NbZnI4 [No. 12] (lattice fixed to that of NbCdI4) was studied in vdW-DF-cx, where its density of states within about 0.2 eV of the Fermi level equals 0.729 states/eV per atom.

Within r²SCAN, Ti3Mo4 [I4/mmm] is found to have a bulk modulus of 180 GPa.

Within r²SCAN, GaB4AsSb4 [No. 160] is found to have a formation energy of 0.2 eV/atom.

Within PBEsol, CoNiCu9Al [No. 156] is found to have a density of states within about 0.4 eV of the Fermi level of 0.606 states/eV per atom, a spin polarisation near the Fermi level of -33.36 % and a largest spin moment on one atom of 1.264 μB.